Within RS-DDH, Cs5CuO2Te (#123) is found to have a calculated band gap of 2.88 eV. Rb2ZnSnTe4 (I-42m) was studied in DFT (PBEsol), where its formation enthalpy equals -0.61 eV atom⁻¹. Rb2NaInI4 (#10) (+0.75% biaxial strain in the (100) plane) was studied in TASK, where its calculated band gap equals 4.38 eV. Within PET-OMat-S (machine-learned potential), Ag2Sc4BiAsSe4 (C222) is found to have a highest zone-center phonon frequency of the computed cell of 261.1 cm-1 and an E_mix (ref. AgSc2AsSe2 and AgSc2BiSe2, both I-4m2) of 1.476 meV per atom. GeTe2 (#14) was studied in r2SCAN+D3(BJ) (remark: without LO-TO splitting), where its highest-frequency Γ mode without LO–TO splitting equals 244 cm-1. MgCu2SiS4 (#121) (+2.25% biaxial strain in the (001) plane, other dimensions held) was studied in HSE06 hybrid DFT, where its calculated minimum direct energy gap equals 2.748 eV. In the lab, unstrained MgCu2SiS4 (orthorhombic, Pmn21) shows a band gap of 3.2 eV. Within DFT (PBEsol), MgZrZn2 (#38) is found to have a bulk modulus of 84 GPa. YPtAg (#63) was studied in HSE06 hybrid DFT, where its calculated band gap equals 0.00 eV. Mn2Pd3Cu (#123) was studied in DFT (PBEsol), where its formation enthalpy equals -0.18 eV atom⁻¹. Within HSE12, Cr3Ga (#225) (remark: without LO-TO splitting) is found to have a highest-frequency Γ mode without LO–TO splitting of 229 cm-1. Within RS-DDH, Y2Sc2AlN5 (#71) is found to have a calculated minimum direct energy gap of 1.560 eV. Zn5HgO6 (#12) was studied in SevenNet-l3i5 (machine-learned potential) (remark: without LO-TO splitting), where its highest-frequency Γ mode without LO–TO splitting equals 462 cm-1. TiTa2CN2 (#156) was studied in r2SCAN meta-GGA, where its net magnetic moment μ equals 0.11 μB per atom. Li2CdZnP2 (#160) was studied in rVV10, where its formation enthalpy equals -0.51 eV atom⁻¹. Within DFT (PBEsol), TaAu5 (C2/m) (remark: without LO-TO splitting) is found to have a highest-frequency Γ mode without LO–TO splitting of 159 cm-1. Cs4KCuO2Se (P4/mmm) was studied in DFT (PBEsol), where its bulk modulus equals 22 GPa.